Computed values

Task: estimate the PBEsol result for awaruite (Ni3Fe) (P = 7.5 GPa).
Answer: lattice parameter a 3.451 Å, density ρ 9.372 g/cm^3, average nearest-neighbor distance ⟨dNN⟩ 2.440 Å, min. Ni–1NN distance 2.440 Å, longest center-to-vertex distance in the Ni coordination polyhedron 2.440 Å and relative volume change -3.052 %
As measured, Ni3Fe (ordered Cu3Au type, Pm-3m) at ambient pressure has a = 3.552 Å.

Task: estimate the r2SCAN result for Ni2Cu3Al3 [C2/m].
Answer: lattice parameter a 8.552 Å, b-axis length 3.950 Å, density ρ 6.608 g/cm^3, average nearest-neighbor distance ⟨dNN⟩ 2.407 Å, β angle of the conventional unit cell 111.3 ° and min. Ni–1NN distance 2.408 Å